Formula & Space group & Case & Method & E$_{surf}$ [J m-2] \\
\hline
GaInN$_2$ (11$\bar{2}$0) & P3m1 & 8.4 Å thick & MACE-MPA-0 (machine-learned potential) & 1.19 \\